Simulation summary

With DFT-HSE06, we obtain for the (010) surface of Sn2BiSbSe5 in Cm (8.8 Å film) a calculated direct band gap of 0.881 eV.
Calculations on the (001) surface of HgP<sub>2</sub> in P4<sub>3</sub>2<sub>1</sub>2 (4.9 Å thick) with HISS yield a calculated direct band gap of 2.372 eV.
With HISS, we obtain for the (010) surface of SrWO<sub>4</sub> in P2/c (5.8 Å thick) a calculated direct band gap of 7.075 eV.
With GAM, we obtain for the (100) surface of AgNbSe3 (silver niobium selenide) in Cmcm (6.9 Å thick film) a calculated direct band gap of 0.372 eV.
With DFT-HSE06, we obtain for Ag2GeSiS4 in Pmn21 a calculated direct band gap of 2.881 eV.
With HISS, we obtain for the (010) surface of CdHgSeTe in Pmc2<sub>1</sub> (7.7 Å thick) a calculated direct band gap of 1.788 eV.
Calculations on the (001) surface of CsTlF<sub>2</sub> in C2/m (16.2 Å thick) with DFT-HSE06 yield a calculated direct band gap of 4.941 eV.
Calculations on the (010) surface of BaCa<sub>3</sub>Ge<sub>2</sub> in Pmc2<sub>1</sub> (9.0 Å thick) with r2SCAN+D3(BJ) yield a calculated direct band gap of 0.391 eV.
Calculations on the (001) surface of PdSnS in P2<sub>1</sub>3 (12.2 Å thick) with GW (G₀W₀@r2SCAN) yield a calculated direct band gap of 0.897 eV.
Calculations on a (001) film of CsNaZnS2 (about 8 Å thick (on the ordered crystal's own axes), with O for the outermost S) with HSEsol yield a calculated direct band gap of 3.087 eV.
With DFT-PBEsol, we obtain for the (100) surface of Cs<sub>2</sub>MgSnTe<sub>4</sub> in I-42m (4.5 Å thick) a calculated direct band gap of 1.603 eV.
With DFT-HSE06, we obtain for the (010) surface of Cs<sub>2</sub>PdTe<sub>2</sub> in Immm (12.3 Å thick) a calculated direct band gap of 1.053 eV.